Computed values

NbS2Cl2 [C2/m, #12]
functional: DFT (LDA)
remark: doubtful
m_e*: 0.75 m_0

YLuSi2O7 [C2/m, #12], (100) biaxial strain, ε = -1.5%
functional: DFT-PBEsol
m_e*: 0.48 m_0

ScInSi2O7 [C2, #5]
functional: DFT-PBE
m_e*: 0.53 m_0

HfGeO4 [Cmmm, #65]
functional: DFT-r2SCAN
m_e*: 0.37 m_0

TiGe2O6 [C2]
functional: DFT-r2SCAN
m_e*: 1.65 m_0

WTeMo2O12 [Cm, #8]
functional: DFT-PBEsol
m_e*: 0.58 m_0

SrO2 [I4/mmm, #139]
functional: DFT-r2SCAN
m_e*: 0.59 m_0

LaSO [Cmce, #64], +1.5% [100] uniaxial strain
functional: DFT-PBEsol
m_e*: 0.64 m_0

BiSbSe3, sheet, +1.2% in-plane biaxial strain
functional: DFT-PBE
m_e*: 0.11 m_0

Tl2Y2S3O [Pm, #6]
functional: DFT-PBE
remark: doubtful
m_e*: 0.67 m_0

ordered NaCuSe0.5Te0.5 [P4mm, #99]
functional: DFT-PBEsol
m_e*: 0.07 m_0

GeSi5 [Imm2, #44]
functional: DFT-PBE
remark: doubtful
m_e*: 0.27 m_0

In2O3 [P3_121, #152], (11-20) biaxial strain, ε = +0.5%
functional: DFT-PBEsol
remark: doubtful: the gap is so narrow that the bands may be inverted
m_e*: 0.13 m_0
expt.: unstrained In2O3 (cubic, Ia-3): electron mass 0.3 m_e

Pb2ZrSnO6 [Pmm2, #25]
functional: mBJ
m_e*: 0.39 m_0

Hf2ZrS2Se4, sheet, uniaxial strain ε_yy = +2.25%, y in-plane and ⊥ shortest lattice vector
functional: DFT-r2SCAN
remark: doubtful
m_e*: 0.44 m_0

YGaAl2N4 [P-42m], +5.4% shear strain between [110] and [001]
functional: DFT-PBEsol
m_e*: 0.24 m_0

ordered Ga0.75Al0.125In0.125P [Pm, #6], -0.8% [010] uniaxial strain
functional: DFT-PBE
m_e*: 0.12 m_0

LaYAlGaO6 [R3, #146], (0001) biaxial strain, ε = +1.5%
functional: DFT-r2SCAN
m_e*: 0.59 m_0

MgPb3Se2Te2 [P3m1]
functional: GLLB-SC
remark: doubtful
m_e*: 0.71 m_0

GeTiO4 [Cmmm]
functional: DFT-r2SCAN
m_e*: 0.62 m_0

Sc2YAlO6 [P-6m2, #187]
functional: DFT-r2SCAN
m_e*: 0.63 m_0

Sr3Hf2SnO9 [P4/mmm, #123]
functional: GLLB-SC
m_e*: 0.50 m_0

InGa2Al3N6 [Cm, #8]
functional: mBJ
m_e*: 0.30 m_0

ZrGe2N4 [R3m], +3% uniaxial strain along [0001]
functional: WC
m_e*: 0.12 m_0